Simulation summary

With ωB97M-V/SMD//B3LYP-D4, we obtain for the second transition state in the aqueous cleavage of the Si-Si bond of SiH3-SiH3 (a cluster model of silicon) by NH3 (3 further explicit waters, etchant at 1 mol/L, direct path with no adduct; at this point: 2 H transfers) an intrinsic atomic orbital partial charge on the central silicon atom of 0.94 e and an IAO-derived partial atomic charge on the Si being displaced of 0.01 e.
With r2SCAN+rVV10, we obtain for a surface Mo atom (bonded to O and 10 Mo, and to C of the adsorbate; 1.0 Å below the adsorbate-free surface's top heavy atom) beside intact adsorbed tricarbonyl(2,3-dimethylbutadiene)ruthenium on O-covered Mo(110) (0.50 ML, threefold sites, 2×1) (coverage 0.89 per nm²) (remark: at best metastable, as a reacted form is lower) an internuclear distance of the molybdenum-oxygen bond of 2.10 Å, a smallest bonded Mo–Mo distance of 2.64 Å, a largest bonded Mo–Mo distance of 3.31 Å and a d(Mo–C_ads) of 2.28 Å.
Calculations on the reaction N-H* + MoO2(acac)2 → N-MoO2(acac)* + Hacac (MoO2(acac)2 = bis(acetylacetonato)dioxomolybdenum) at a full inhibitor layer of acetylacetone (enol) (bound by Hacac + NH2* → C5H7O2* + NH3; 3.4 per nm²), less one molecule per cell, on a-Si$_{3}$N$_{4}$ surface bearing 4.3 NH$_{2}$ groups and 4.3 NH groups per nm² (1.16 nm² cell) with ωB97M-V//r2SCAN+rVV10 (remark: not checked against measurements; its edge-sharing tetrahedra may be unusually reactive; one patch of a glass that a learned potential made; the slab has a lower form) yield a ΔE‡ relative to the separated reactants of 1.08 eV, an increase in TS energy caused by the inhibitor, relative to the uninhibited surface, each at its best site of 1.57 eV, a reaction energy to the adsorbed products, relative to the separated reactants of -0.13 eV and a reaction energy including product desorption, relative to the separated reactants of 0.36 eV.
Calculations on an O vacancy near the interface of orthorhombic Hf0.5Zr0.5O2(100) on amorphous SiO2 (0.7 Å into the amorphous SiO2 from interface 2, at a site bonded to 1 Hf + 1 Si) with HSE06 hybrid DFT (remark: one site in one model) yield a spin-only total magnetic moment of the supercell, charge state 0 of 0.00 Bohr magnetons and a minimum cross-vacancy Si-Hf distance, q = 0 of 5.29 Å.
Calculations on the transition state in the aqueous cleavage of the In-O bond of In(OH)2(H2O)-OSn(OH)3 (a cluster model of an oxide of In, Ga, Zn or Sn, such as IGZO or ITO) by acid hydrolysis with H3O⁺ (3 further explicit waters, etchant at 1 mol/L, hydrolysis; at this point: In-O breaks) with ωB97M-V/SMD//B3LYP-D4 yield an In–O(leaving group) Wiberg bond index of 0.08, an intrinsic atomic orbital partial charge on the central indium atom of 1.66 e and an IAO-derived partial atomic charge on the O being displaced of -0.87 e.
With TASK on r2SCAN geometries, we obtain for tantalum-doped R3m InGaZnO$_{4}$ with a dopant concentration of 3.1×10²¹ cm⁻³ (25% of the indium sites) (crystal with Ga and Zn in separate layers, periodic array of neutral dopants, at the undoped r2SCAN lattice, no spin-orbit coupling) (remark: not checked against measurements; the band is ill-defined, so it's taken as rigid; the Fermi level is uncertain; dopant states pin the Fermi level, so the carrier count is an estimate) a Fermi energy E$_{F}$ above the conduction-band minimum (CBM) of 1.683 eV.
Calculations on substitutional P on the Se site in freestanding 2H-WSe$_{2}$ monolayer with r2SCAN+rVV10 (remark: not checked against measurements) yield a formation energy when neutral (from black P and solid Se) of 1.50 eV.
With r2SCAN+rVV10, we obtain for an unsupported 5-cation-layer (101) slab cleaved from ferroelectric o-HfO$_{2}$ (Pca21) (polar axis c, bare) (remark: not checked against measurements; it may have no barrier to the lower form; only metastable; the k-mesh can miss a band edge) an electron affinity from the bulk CBM at the positive polar surface of 1.27 eV and a depth of the bulk conduction band minimum below the vacuum level of the negative polar face of 2.47 eV.
Calculations on substitutional Sb solute on the O site at the (0001) growth fault (I1) in zinc monoxide in P6$_{3}$mc (charge -1) with r2SCAN meta-GGA (remark: not checked against measurements) yield a dopant segregation energy at the site closest to the fault plane, taken from the side of the polar fault with the lower dopant energy, negative values meaning segregation is favored of -0.057 eV and a dopant segregation energy at the most favorable site near the fault, taken from the side of the polar fault with the lower dopant energy, negative values meaning segregation is favored of -0.082 eV.
Calculations on substitutional S in α-germanium (charge +1, 1 unpaired electron) with DFT (PBEsol) (remark: from a small supercell, whose images affect the defect strongly; the host's gap nearly or wholly closes in this functional; sensitive to a small gap between the defect's levels) yield a S–Ge bond-stretching force constant (3 nearest Ge neighbours) of 1.4 eV/Å² and a k$_{stretch}$(S–Ge) for the 4th nearest Ge of 1.8 eV/Å².
Calculations on the gas-phase reaction MoO2Br2 + SiH(OSiH3)3 → MoO2(Si(OSiH3)3)Br + HBr (second reactant: a molecular model of a hydride; surface modeled: silica) with r2SCAN-D4//ωB97X-D3(BJ) (remark: not checked against measurements; a species has a lower, rearranged form) yield a reaction enthalpy ΔH$_{r}$ (298 K) of 136.2 kJ mol⁻¹.
With HSE06 hybrid DFT, we obtain for a B-vacancy complex in diamond cubic elemental silicon in Fd$\bar{3}$m (net spin 1 μB at charge 0 and 2 μB at charge -1) (remark: the spin is unsure; the carrier changes its orbital on the way; such barriers missed their lab check, and real ones can be far lower) a Marcus activation energy for electron capture by the defect in charge state 0 of 0.03 eV and a Marcus barrier for valence-band hole capture by the -1 charge state of 0.30 eV.
With RPBE//r2SCAN+rVV10, we obtain for the reaction O-SiMe2(NMe2)* + O3 → O-SiMe2(NMeCH2-OOOH)* (oxidant's insertion; following O-H* + SiMe2(NMe2)2 → O-SiMe2(NMe2)* + HNMe2; the grafted Si is bonded to one O of the surface) on α-cristobalite SiO$_{2}$(101) terminated by 4.9 non-geminal single silanol groups per nm² (1.63 nm² cell) (remark: not checked against measurements; a lower path may exist; one determinant describes ozone poorly; the surface has already gained unpaired spins) a transition-state energy relative to the adsorbed state of 0.03 eV.
With transition-state theory with Eckart tunneling on PBE0-D3(BJ)//ωB97X-D3(BJ), we obtain for the gas-phase protolysis MoOCl4 + HN(CH3)2 → MoO(N(CH3)2)Cl3 + HCl (remark: the same calculation in ωB97M-V missed its lab check on rates) a log10 of the high-pressure-limit rate constant (cm³ molecule⁻¹ s⁻¹) at 100 °C of -17.5, a log10 of the high-pressure-limit rate constant (cm³ molecule⁻¹ s⁻¹) at 200 °C of -16.9, a log10 of the high-pressure-limit rate constant (cm³ molecule⁻¹ s⁻¹) at 300 °C of -16.5 and a log10 of the high-pressure-limit rate constant (cm³ molecule⁻¹ s⁻¹) at 400 °C of -16.1.
Calculations on gaseous [Zn(OtBu)2]2 with PBE0-D3(BJ) yield a shortest Zn-O distance, centre to ligand of 1.792 Å, a maximum centre–ligand Zn–O bond distance of 1.974 Å, a q$_{IAO}$ of the central Zn of 1.46 e, a net Bader charge on the Zn center of 1.28 e and a central atom–central atom distance of 2.880 Å.
With r2SCAN+rVV10, we obtain for the reaction SiMe3* → SiMe2* + Me* (further dissociation; following SiMe3(NMe2) → SiMe3* + NMe2*; the grafted Si is bonded to three W of the surface) on bare W(110) (1.13 nm² cell) a ZPE correction to the barrier of -0.02 eV and a zero-point vibrational contribution to the energy of reaction of -0.03 eV.
With r2SCAN+rVV10, we obtain for (Ca, Hf) co-doped layered hexagonal GaN with 4.17% Ca and 4.17% Hf on the cation sites, layers held flat (stress-free, one quasi-random Ga44Ca2Hf2N48 cell) (remark: not checked against measurements) a lattice constant a of 3.351 Å and a lattice parameter c of 4.683 Å.
With one-shot HSE06 on r2SCAN+rVV10 orbitals and geometries, we obtain for a free-standing (101) film of 6 cation layers cut from tetragonal (P42/nmc) ZrO2 (indexed on a 3.6 × 3.6 × 5.2 Å cell, bare, doped with 2 Gd for Zr and 1 O vacancy per 45 Å² cell, dopants in the outermost cation layer) (remark: not checked against measurements; the k-mesh can miss a band edge; 4f levels left out) an ionisation energy at the face closer to the dopants of 7.61 eV, an IP (far surface) of 7.74 eV, an electron affinity of the surface near the dopants of 2.27 eV, a χ (surface far from the dopants) of 2.40 eV and a theoretical band gap (counting any surface states) of 5.33 eV.
Calculations on O substituting for C at the Si-core basal-plane 90° Shockley partial in carborundum in P6$_{3}$mc (4H polytype, Burgers vector 1/3⟨1-100⟩, line along ⟨11-20⟩, glide plane (0001), core structure: glide set, with the double-period reconstruction, one defect per 12.3 Å of line) with r2SCAN meta-GGA (remark: not checked against measurements) yield a charge transition level ε(+2/0) at the dislocation core, relative to the bulk VBM of 1.17 eV, a Fermi level above the bulk VBM at which the defect in the bulk changes between charge states +2 and +1 of 1.70 eV and a Fermi level above the bulk VBM at which the defect in the bulk changes between charge states +1 and 0 of 1.97 eV.
With r2SCAN+rVV10 on rescaled r2SCAN geometries, we obtain for H migration by the interstitial mechanism in VN in P-6m2 (remark: not checked against measurements) an E$_{m}$ along [001] (no ZPE) of 0.95 eV and a diffusion barrier along [001] with r2SCAN zero-point correction of 0.84 eV.
With RPBE//rev-vdW-DF2, we obtain for the reaction SiBrI* → SiBr* + I* on Si-terminated tetragonal WSi2(112) (remark: not checked against measurements) a reaction energy relative to isolated adsorbed species, without coadsorbate interactions of -0.44 eV.
With HSE06 hybrid DFT, we obtain for a Ga-for-Hf substitution in hafnium zirconate in Pc (polar orthorhombic phase, Hf and Zr in alternate (001) planes, charge -2, spin 1/2, about C1 symmetry, nucleus: O with 1 Ga at 1.99 Å and 2 Zr at 2.01 to 2.13 Å, 1.99 Å from the atom with the most spin) (remark: this charge is never the stable one) a l = 1 component of the spin population in the atom's PAW sphere of 0.022 electrons.
Calculations on 4H-SiC (P63mc) doped with 7.6×10²⁰ cm⁻³ B (1.56% of the Si sublattice) (periodic array of neutral dopants, site beside 4 C (hexagonal), at the undoped r2SCAN lattice, site symmetry 3m, no spin-orbit coupling) with LAK on r2SCAN geometries (remark: the same calculation in HSE06 missed its lab check; another form is close in energy, and other methods may prefer it) yield an optical mass m$_{opt}$ of the pristine host in the rigid-band approximation (RBA) at equivalent hole doping of 1.09 m₀ and an unscreened plasma energy E$_{p}$ for an equal density of holes in the frozen band structure of the undoped crystal of 0.978 eV.
With r2SCAN with semicore states, we obtain for an O atom (bonded to 2 Ga and 2 Zn at 1.87 to 2.27 Å) in amorphous In-Ga-Zn oxide (In:Ga:Zn = 5:1:3) (defect-free, quenched sample 2) (remark: such values missed their lab check; a learned potential made the glass) a ¹⁷O quadrupole coupling constant (C_Q) of 3.24 MHz.
Calculations on the gas-phase reaction MoF5(NMe2) → MoF5 + NMe2 with PBE0-D3(BJ) yield a Mo-N bond length to the leaving ligand in the reactant of 1.912 Å, a total Wiberg-Mayer bond order to the leaving ligand of 1.12, a reciprocal of the compliance constant of the bond that breaks of 390 N/m, a Bader charge of the leaving ligand in the reactant of -0.10 e and a bond snapping energy (electronic, unrelaxed fragments) of 302 kJ mol⁻¹.
With LAK on r2SCAN geometries, we obtain for an O atom (neighbours Ga at 1.83 Å (which has 3 O), In at 2.24 Å (6 O), In at 2.36 Å (7 O), In at 2.59 Å (6 O); 2.9 Å from the defect) at an O vacancy (charge +1; the missing O was bonded to 1 In and 2 Ga; nearest metals Ga at 1.7 Å, Ga at 1.7 Å, In at 2.6 Å, In at 3.6 Å and In at 3.9 Å) in amorphous InGaO_x (In/Ga = 1/1) (remark: a learned potential made the glass; this form is never the stable one in HSE06) a N$_{s}$↑ − N$_{s}$↓ in the atom's PAW sphere of 0.006 electrons and a p contribution to the atom's net spin in its projector augmented-wave (PAW) sphere of 0.109 electrons.
Calculations on CH$_{2}$CH(O)CHCH(ads) → CH$_{2}$CH(O)CHC(ads) + H(ads) on the Ir(111) surface with r2SCAN+rVV10//rev-vdW-DF2 (remark: the same calculation in rev-vdW-DF2 missed its lab check) yield an activation barrier relative to the adsorbed reactant of 0.11 eV.
Calculations on SiF2I2* → SiFI2* + F* on Ni/Si-terminated NiSi(111) with optB88-vdW//rev-vdW-DF2 (remark: the same calculation in rev-vdW-DF2 missed its lab check; only an estimate, as no saddle converged) yield an activation barrier relative to the adsorbed reactant of 1.01 eV and a transition-state energy relative to the gas-phase reactant of 0.34 eV.
With DLPNO-CCSD(T)/CBS//B3LYP-D4 plus ωB97M-V/SMD solvation, we obtain for the aqueous-phase oxidation of SiH$_{2}$F-GeH$_{3}$ (a cluster representing SiGe) at the Si-Ge bond by the HO$_{2}$⁻ ion (3 further explicit waters, etchant at 1 mol/L, multistep oxidation) (remark: this method missed its lab check; another path, with a much lower barrier, may be taken instead; ωB97M-V's barriers for Ge and SiGe are far above those from measured etch rates) an activation free energy at 25 °C (largest rise from the reactants or any earlier minimum) of 23.1 kJ mol⁻¹ and a lg(k/s⁻¹) per bond from Eyring theory at 25 °C and c(etchant) = 1 mol/L of 8.7.
Calculations on SiH4 adsorbed on Cu(111) with rev-vdW-DF2 (remark: this method missed its lab check) yield an energy of adsorption (negative = exothermic) of -0.28 eV.
With r2SCAN+rVV10//rev-vdW-DF2, we obtain for the reaction MoH* + H* → Mo* + H2* on Si-terminated hexagonal MoSi2(10-11) (remark: this method puts whole depositions too far uphill) a reaction energy relative to isolated adsorbed species, without coadsorbate interactions of 0.99 eV.
Calculations on the reaction HfCp2Cl2 → Hf(C5H5)2Cl* + Cl* (HfCp2Cl2 = dichlorobis(cyclopentadienyl)hafnium) on amorphous MoO$_{3}$ with 4.1 OH/nm² (model of the native oxide on Mo) (1.46 nm² cell) with r2SCAN+rVV10 (remark: one patch of a glass that a learned potential made) yield a d_Hf-O (new bond, product state) of 2.06 Å and a d_Cl-Mo (new bond, product state) of 2.34 Å.